DFT results

HSE06 run on Ba4Cu intermetallic (space group Pm-3m), lattice fixed to that of Ba4Pt finished: calculated energy band gap = 0.00 eV
r2SCAN run on In3BP3Sb (space group Amm2) finished: calculated energy band gap = 0.56 eV
mTASK run on beryllium cadmium selenide (BeCdSe2) (space group P-4m2), (001) in-plane biaxial strain of -0.5% finished: calculated energy band gap = 3.25 eV
HISS+SOC run on copper mercury gallium selenide (CuHg2GaSe4) (space group I-4) finished: calculated energy band gap = 0.85 eV
HSE06 run on AlCu intermetallic (space group P6/mmm), -2.4% uniaxial deformation along [1-100] finished: calculated energy band gap = 0.00 eV; vs expt.: unstrained AlCu (body-centered orthorhombic): band gap = 0 eV (metallic, no gap)
vdW-DF3-opt1 run on zinc-blende ZnS, (110) in-plane biaxial strain of -0.8% finished: calculated energy band gap = 2.02 eV; vs expt.: unstrained ZnS (zinc-blende, F-43m): band gap = 3.67 eV (298 K, direct, optical absorption)
HSE06 run on strontium magnesium rhodium germanide (SrMgRh2Ge2) (space group P-3m1), lattice fixed to that of CaMgRh2Ge2 finished: calculated energy band gap = 0.00 eV
DSH run on YGaO2S (space group P4mm), lattice fixed to that of YAlO2S finished: calculated energy band gap = 4.56 eV